Calculated properties

| Formula | Symmetry | Method | Result |
|---|---|---|---|
| As₄NiPd₃Ti₂Zr | Pm | r²SCAN | cell volume per atom 16.6 A^3/atom |
| Al₁₀HfRu₂ | Cmcm | r²SCAN | mean net atomic charge of Hf from Bader analysis 1.38 e; mean net atomic charge of Ru from Bader analysis -5.86 e; mean net atomic charge of Al from Bader analysis 1.03 e |
| Rb4Be3O5 | C2/c | r²SCAN | E_form -2.16 eV atom⁻¹ |
| Fr3AmF8 | I4/mmm | r²SCAN | Am 6d PDOS per atom integrated over occupied states 1.1; Am 6d-band center vs. VBM (occupied states) -3.15 eV; Am 5f PDOS per atom integrated over occupied states 5.5; Am 5f-band center vs. VBM (occupied states) -1.71 eV; F 2p PDOS per atom integrated over occupied states 5.5; F 2p-band center vs. VBM (occupied states) -1.91 eV |
| HgS₂Zn | P3m1 | r²SCAN | electron DOS mass mde 0.11 m₀; effective density of states in the conduction band at 300 K 9.7e+17 cm⁻³; gap to the next-higher conduction band 1.87 eV; effective hole mass 1.1 m₀; mdh* 1.8 m₀; valence-band effective DOS at 300 K 5.9e+19 cm⁻³ |
| CuEr₃S₇Sn | P6₃ | r²SCAN | minimum Cu–S interatomic distance 2.21 angstrom; minimum Sn–S interatomic distance 2.38 angstrom; minimum Er–S interatomic distance 2.70 angstrom |
| Ni5SnS | P4/mmm | r²SCAN | D(EF) 0.63 per eV per atom |
| ScY₂Zn₃ | P4/mmm | r²SCAN | imaginary part of the dielectric constant due to interband transitions at 0.5 eV 20; imaginary part of the dielectric constant due to interband transitions at 0.75 eV 7.9; imaginary part of the dielectric constant due to interband transitions at 1 eV 10; imaginary part of the dielectric constant due to interband transitions at 1.25 eV 19; imaginary part of the dielectric constant due to interband transitions at 1.5 eV 20; imaginary part of the dielectric constant due to interband transitions at 2 eV 18 |